According to DFT-r2SCAN, the (110) surface plane of Fe$_{5}$B$_{2}$P (#140) (terminated by 2 Fe, with Fe$_{2}$P$_{2}$ beneath) has a vacuum work function of 4.39 eV.
At the DFT-r2SCAN level, the (001) surface plane of HfNiGe (#62) (Ni-terminated, with Ge beneath) shows a vacuum work function of 4.50 eV.